Formula & Space group & Theory & E(VB) − E(VB−1) [eV] \\
\hline
magnesium arsenate & Cmce & r²SCAN & 0.00 \\
Cs$_{3}$GaSe$_{3}$ & P2$_{1}$/c & r2SCAN+rVV10 & 0.00 \\